Simulation summary

Cu2HgSSiTe3 (Cm, No. 8); PET-OMAD-S (machine-learned potential); G_Hill: 22.16 GPa; Hill-averaged Young's modulus: 58.90 GPa; highest Γ-point phonon frequency of the simulation cell: 436.0 cm^-1; ΔE_mix vs. I-42m Cu2HgSiTe4 and I-42m Cu2HgSiS4: 16.33 meV atom⁻¹; VRH Poisson's ratio: 0.329; polycrystalline longitudinal sound velocity: 3.690 km/s
BiCsSSe (R3m, No. 160); HSE06; G_Hill: 20.60 GPa; Hill-averaged Young's modulus: 52.04 GPa; C11: 65.62 GPa; C12: 18.68 GPa; C13: 23.55 GPa; C33: 67.08 GPa
Sb2SnSe5 (P1); SevenNet-l3i5+D3(BJ) (machine-learned potential); G_Hill: 5.19 GPa; Hill-averaged Young's modulus: 13.75 GPa; VRH Poisson's ratio: 0.323; polycrystalline longitudinal sound velocity: 1.990 km/s; transverse elastic wave velocity in the polycrystal: 1.017 km/s; θ_D^el: 107.6 K
Ti4MoNi (P4/mmm); SevenNet-0 (machine-learned potential); G_Hill: 33.11 GPa; Hill-averaged Young's modulus: 92.37 GPa; C11: 180.4 GPa; C12: 121.3 GPa; C13: 128.4 GPa; C33: 205.0 GPa